Calculated properties

Ag2SnGeBr6 (space group R3); r2SCAN+rVV10 shifted to the HSE06 gap; onset of direct absorption at 1 per μm 3.08 eV; computed onset above band gap 0.13 eV; onset of direct absorption at 10 per μm 3.33 eV; direct absorption at 589 nm 0.00 per μm; efficiency of an ideal solar cell 0.5 μm thick by direct absorption 3.5 %
PdZnCsF5 (space group Imma, orthorhombic); r2SCAN shifted to the HSE06 gap; onset of direct absorption at 1 per μm 3.28 eV; computed onset above band gap 0.36 eV; onset of direct absorption at 10 per μm 5.49 eV; direct absorption at 589 nm 0.00 per μm; efficiency of an ideal solar cell 0.5 μm thick by direct absorption 1.8 %